Simulation summary

HSE06 on r2SCAN geometries run on amorphous GaZnO_x (Ga/Zn = 1/5), Zn atom (bonded to 4 O; 3.11 Å from the defect) at an O vacancy holding one H (charge -1; as H on metal; the missing O was bonded to 4 Zn; nearest metals Zn at 1.6 Å, Zn at 1.8 Å, Zn at 2.1 Å, Zn at 2.3 Å and Zn at 3.1 Å) (remark: such values missed their lab check; a learned potential made the glass; it may ionize in a larger cell; metals trap two of the electrons, and in HSE06 such forms are almost never as stable as charge +1) finished: quadrupole coupling C_Q of ⁶⁷Zn = 23.2 MHz
r²SCAN run on amorphous GaZnO_x (Ga/Zn = 1/2), Zn atom (bonded to 4 O; 3.31 Å from the defect) at an O vacancy (charge 0; the missing O was bonded to 1 Ga and 3 Zn; nearest metals Ga at 1.4 Å, Zn at 1.6 Å, Zn at 2.2 Å, Zn at 2.3 Å and Zn at 3.2 Å) (remark: such values missed their lab check; a learned potential made the glass; the sign means little, as η is near 1) finished: quadrupole coupling C_Q of ⁶⁷Zn = -31.6 MHz, field-gradient asymmetry η = 0.98
r²SCAN run on amorphous Ga-Zn oxide (Ga:Zn = 1:1), Zn atom (bonded to 5 O; 3.14 Å from the defect) at interstitial H (charge +1; as a hydroxyl; nearest metals Ga at 2.3 Å, Zn at 2.4 Å, Zn at 2.5 Å, Ga at 2.7 Å and Ga at 2.8 Å) (remark: such values missed their lab check; a learned potential made the glass) finished: quadrupole coupling C_Q of ⁶⁷Zn = 18.9 MHz, field-gradient asymmetry η = 0.89
HSE06 on r2SCAN geometries run on amorphous 2:1:3 indium-gallium-zinc oxide, Zn atom (bonded to 5 O; 3.37 Å from the defect) at an O vacancy holding one H (charge +1; as H on metal; the missing O was bonded to 1 In, 1 Ga and 2 Zn; nearest metals Zn at 1.8 Å, Zn at 1.9 Å, In at 2.2 Å, Ga at 2.3 Å and Zn at 3.4 Å) (remark: such values missed their lab check; a learned potential made the glass) finished: quadrupole coupling C_Q of ⁶⁷Zn = -20.7 MHz